Computed values

Calculations on barium strontium zirconium oxide (BaSrZr2O6) (No. 121) with HSE06 (remark: doubtful: it includes the strain energy of another functional's geometry) yield a mixing enthalpy with respect to I4/mcm BaZrO3 and I4/mcm SrZrO3 of 7.591 meV per atom.